r²SCAN predicts that PdGa4 (P-421c) has a density of electronic states at ε_F of 0.33 per eV per atom.

r²SCAN predicts that Zr3Mn4Ge4 (Immm) has a Bader partial charge averaged over Zr sites of 1.45 e, a Bader partial charge averaged over Mn sites of 0.23 e and a Bader partial charge averaged over Ge sites of -1.31 e.

r²SCAN+rVV10 gives Cs2Ag2SnS4 (P42/mcm) a Bader partial charge averaged over Cs sites of 0.82 e, a Bader partial charge averaged over Ag sites of 0.34 e, a Bader partial charge averaged over Sn sites of 1.57 e and a Bader partial charge averaged over S sites of -0.97 e.

r²SCAN+rVV10 gives RbBi2CuBr8 (P-1) a calculated minimum vertical gap between the valence and conduction bands of 1.44 eV and a calculated SOC-corrected band gap of 0.88 eV.

HSE gives ordered CuIn0.5Al0.5Se2 (I-4) a calculated E_g of 1.47 eV.

r²SCAN+rVV10 predicts that Ba4Bi2S (C2/m) has an electron density-of-states effective mass of 0.40 mₑ, an electron effective density of states (Nc) at 300 K of 6.3e+18 per cm³, an energy offset of the second conduction band from the first of 0.66 eV, a hole effective mass m_h* of 0.43 mₑ, a hole density-of-states effective mass of 0.87 mₑ and an effective density of states for holes at T = 300 K of 2e+19 per cm³.

r²SCAN predicts that CsPuMo2O8 (P-3m1) has a formation energy from the elements of -2.52 eV atom⁻¹.

r²SCAN predicts that AgSO3 (P21/c) has an energy spacing of the two uppermost valence bands of 0.00 eV.

HSE gives CaEu3V4O12 (Pm) a largest sphere-integrated Eu moment magnitude of 6.28 μB and a largest sphere-integrated V moment magnitude of 1.38 μB.

r²SCAN predicts that YNiCuIn (F-43m) has a wavelength of the reflectance dip of 410 nm and a dip reflectance of 30 %.

r²SCAN predicts that TaMo3 (Immm) has a n(Ta 5d) per atom summed over filled states of 3.9, an E_F-referenced center of mass of the occupied Ta 5d partial DOS of -2.50 eV, a n(Mo 4d) per atom summed over filled states of 5.2 and an E_F-referenced center of mass of the occupied Mo 4d partial DOS of -2.59 eV.

r²SCAN gives YIr (Pnma) an Ir–Ir nearest-neighbor distance of 2.58 Å and a shortest Y–Ir distance of 2.92 Å.

r²SCAN gives PrCoSb2 (P4/nmm) (remark: 4f levels left out) a Fermi-level density of states g(E_F) in the presence of SOC of 0.40 per eV per atom.

r²SCAN gives La2Ir3PdGe4 (P-4m2) a width of the photon-energy range with hyperbolic dispersion of 0.00 eV and an interband ε_2 averaged over 800–2500 nm of 40.

r²SCAN+rVV10 predicts that AgTeBr4 (Cccm) has a density of electronic states at ε_F of 0.15 per eV per atom.

r²SCAN shifted to the HSE06 gap predicts that KTl2Sc3F12 (R-3m) has a refractive index at 589 nm (E ⊥ c) of 1.56 and a n_c(589 nm) of 1.61.